| compound | case | method | remark | result |
|---|---|---|---|---|
| amorphous InGaZnO4 of low density (4.75 g/cm³) | O atom (neighbours Zn at 1.99 Å (which has 3 O), Zn at 2.05 Å (3 O), In at 2.16 Å (5 O), In at 2.17 Å (5 O); 2.8 Å from the defect) at an O vacancy (charge 0; the missing O was bonded to 1 In and 3 Zn; nearest metals Zn at 1.6 Å, In at 1.6 Å, Zn at 2.3 Å, Zn at 3.0 Å and Zn at 3.1 Å), 1 eV broadening, energy scale calibrated to ZnO's measured peak | LAK with a full core hole on r2SCAN geometries | not checked against measurements; a learned potential made the glass; includes a lasting rearrangement of the glass | absolute height of the 1st of 3 peaks in the oxygen K-edge absorption spectrum 0.97 Mb; O K-edge XAS peak cross-section (peak 2 of 3) 0.98 Mb; σ_abs at the 3rd of 3 O K-edge peaks 0.56 Mb |
| (101) surface of α-cristobalite SiO2 with a single-silanol density of 4.9 nm⁻² | N atom (in C6H6N; bonded to H and C, and to Si of the surface) of the adsorbed product of the step OH* + aniline → NHPh* + H2O, coverage 0.61 × 10¹⁴ cm⁻² | r2SCAN ΔSCF on r2SCAN+rVV10 geometries | its lab check passed, but had no case like this; the product may have lower forms | N 1s core ionization energy (relative to the vacuum level of the surface with no adsorbate, calibrated using one experimental peak) 404.35 eV |